Simulation summary

We ran PET-MAD-S 1.6 (machine-learned potential) on In6Se7 (space group #11) and found that its E_f is -0.65 eV per atom.